Calculated properties

Ba4In2Te2S5 (P4/mbm), Te 3d5/2 core level by HSE06 => core-level binding energy referenced to the VBM 568.62 eV
alpha-WO₃ (P4/nmm), O 1s core-level photoemission by HSE06 => core-level binding energy referenced to the VBM 527.09 eV
ordered CdTe₀.₈₇₅Se₀.₁₂₅ (F-43m), Te 3d core-level photoemission, reference: NiTe2, in space group 164 by r2SCAN => core-level binding energy referenced to the VBM 571.99 eV, binding energy shift ΔE_B -0.63 eV, core-level shift excluding final-state screening -1.55 eV, final-state contribution to the core-level shift 0.93 eV
B3 BeTe, Te 3d core-level photoemission, reference: NiTe2, in space group 164 by r2SCAN => core-level binding energy referenced to the VBM 572.51 eV, binding energy shift ΔE_B -0.11 eV, core-level shift excluding final-state screening -1.38 eV, final-state contribution to the core-level shift 1.28 eV
Sr₃AlAs₃ (Cmce), Sr 3d5/2 core-level photoemission by HSE06 => core-level binding energy referenced to the VBM 131.81 eV
Si(CN₂)₂ (Pn-3m), N 1s core-level photoemission by HSE06 => core-level binding energy referenced to the VBM 396.30 eV
AgCu2AsS4 (I-42m), Ag 3d core level, reference: silver, in space group 225 by r2SCAN => core-level binding energy referenced to the VBM 367.83 eV, binding energy shift ΔE_B -0.47 eV, core-level shift excluding final-state screening -1.14 eV, final-state contribution to the core-level shift 0.67 eV
orthorhombic LaScO3 (Pnma), Sc 2p3/2 core level by HSE06 => core-level binding energy referenced to the VBM 397.33 eV
Sr₂TmNbO₆ (Imm2), Nb 3d core-level photoemission, reference: niobium, in space group 229 by r2SCAN => core-level binding energy referenced to the VBM 204.77 eV, binding energy shift ΔE_B 2.47 eV, core-level shift excluding final-state screening 0.48 eV, final-state contribution to the core-level shift 1.99 eV
AlTaO₄ (C2/m), O 1s core-level photoemission, reference: IrO2, in space group 136 by r2SCAN => core-level binding energy referenced to the VBM 528.26 eV, binding energy shift ΔE_B -1.74 eV, core-level shift excluding final-state screening -3.75 eV, final-state contribution to the core-level shift 2.01 eV
β-GaAlO₃, Ga 2p core-level photoemission, reference: gallium, in space group 64 by r2SCAN => core-level binding energy referenced to the VBM 1115.72 eV, binding energy shift ΔE_B -0.68 eV, core-level shift excluding final-state screening -3.03 eV, final-state contribution to the core-level shift 2.35 eV
Ba4Zr3TiO12 (P4/mmm), Ba 3d5/2 core level by HSE06 => core-level binding energy referenced to the VBM 773.12 eV
pyrochlore Y₂Ti₂O₇, O 1s core-level photoemission, reference: IrO2, in space group 136 by r2SCAN => core-level binding energy referenced to the VBM 527.71 eV, binding energy shift ΔE_B -2.29 eV, core-level shift excluding final-state screening -3.57 eV, final-state contribution to the core-level shift 1.28 eV
YAl₇N₈ (Cm), N 1s core-level photoemission, reference: TiN, in space group 225 by r2SCAN => core-level binding energy referenced to the VBM 394.94 eV, binding energy shift ΔE_B -2.23 eV, core-level shift excluding final-state screening -3.59 eV, final-state contribution to the core-level shift 1.36 eV
ordered GeTe₀.₂₅Se₀.₇₅ (R3m), Se 3d core-level photoemission, reference: 2H-NbSe2, in space group 194 by r2SCAN => core-level binding energy referenced to the VBM 54.24 eV, binding energy shift ΔE_B 1.14 eV, core-level shift excluding final-state screening 1.12 eV, final-state contribution to the core-level shift 0.02 eV
alpha-Zn₃V₂O₈, O 1s core-level photoemission, reference: IrO2, in space group 136 by r2SCAN => core-level binding energy referenced to the VBM 528.33 eV, binding energy shift ΔE_B -1.67 eV, core-level shift excluding final-state screening -2.84 eV, final-state contribution to the core-level shift 1.16 eV
Ca₅Ge₃O₁₁ (P-1), O 1s core-level photoemission by HSE06 => core-level binding energy referenced to the VBM 526.93 eV
ordered Hf₀.₈₇₅Zr₀.₁₂₅O₂ (I-4m2), O 1s core-level photoemission by HSE06 => core-level binding energy referenced to the VBM 526.38 eV
BaPdF₄ (I4/mcm), F 1s core-level photoemission by HSE06 => core-level binding energy referenced to the VBM 681.31 eV
SrGe₄O₉ (P321), Ge 3d5/2 core-level photoemission by HSE06 => core-level binding energy referenced to the VBM 28.18 eV
BN (P6₃/mmc), N 1s core-level photoemission by HSE06 => core-level binding energy referenced to the VBM 395.82 eV
Ca₃SiO (Imma), Si 2p core-level photoemission, reference: silicon, in space group 227 by r2SCAN => core-level binding energy referenced to the VBM 97.88 eV, binding energy shift ΔE_B -0.91 eV, core-level shift excluding final-state screening -0.69 eV, final-state contribution to the core-level shift -0.22 eV
PtSnS (Pca2₁), Pt 4f core-level photoemission, reference: platinum, in space group 225 by r2SCAN => core-level binding energy referenced to the VBM 72.01 eV, binding energy shift ΔE_B 0.94 eV, core-level shift excluding final-state screening -0.02 eV, final-state contribution to the core-level shift 0.96 eV
CdInPS (R3m), S 2p3/2 core-level photoemission by HSE06 => core-level binding energy referenced to the VBM 160.65 eV